1. gaseous MoI4⁻, quartet, anion of: molybdenum tetraiodide: ωB97X-D3(BJ) min. Mo-I distance (centre to ligand) 2.604 Å, longest Mo–I distance from the central atom to a ligand 2.657 Å, minimum bond angle θ(I–Mo–I) 101 °, largest I–Mo–I bond angle 141 °